First-principles data

cubic At1 Cl1 H8 N2 (F$\bar{4}$3m), under 3 GPa pressure by r2SCAN+D3(BJ) → total (electronic + ionic) dielectric constant 7.0
rhombohedral Cd1 F6 Pt1 (R$\bar{3}$) by LDA → total (electronic + ionic) dielectric constant 5.5
Al5P3As2 (C2), on the lattice of Ga5P3As2 by r²SCAN → total (electronic + ionic) dielectric constant 9.7
cubic caesium hexafluorotantalate (CsTaF$_{6}$) (Fm$\bar{3}$m) by PBEsol → total (electronic + ionic) dielectric constant 3.6